carbon-depositing step CCCHCC* → CCHCC* + C* on the (10-11) face of ruthenium | harmonic transition-state theory on optB88-vdW//rev-vdW-DF2 (remark: the same calculation in rev-vdW-DF2 missed its lab check on barriers) | log10 k_fwd (s⁻¹) at 200 °C: 3.0 | log10 k_fwd (s⁻¹) at 300 °C: 4.7 | log10 k_fwd (s⁻¹) at 400 °C: 6.0 | base-10 logarithm of the per-site reverse rate constant in s⁻¹ at 300 °C and unit coverages: -1.2
loss of one I atom from adsorbed CH3I to the Mo(110) surface, leaving CH3* and I* | harmonic transition-state theory on RPBE//rev-vdW-DF2 | log10 k_fwd (s⁻¹) at 200 °C: 9.8 | log10 k_fwd (s⁻¹) at 300 °C: 10.4 | log10 k_fwd (s⁻¹) at 400 °C: 10.8 | base-10 logarithm of the per-site reverse rate constant in s⁻¹ at 300 °C and unit coverages: -5.9 | base-10 logarithm of the reactive sticking coefficient at 300 °C: -0.4